DFT results

[r2SCAN] Cs2MoF5 in P4/mmm, +1.5% biaxial strain in the (001) plane, other dimensions held (remark: not the ground state): lowest zone-centre optic mode frequency (negative when imaginary) = 41.53 cm^-1
[HSE06] BeZn2S3 in P3m1, at 1 GPa: lowest zone-centre optic mode frequency (negative when imaginary) = 67.44 cm^-1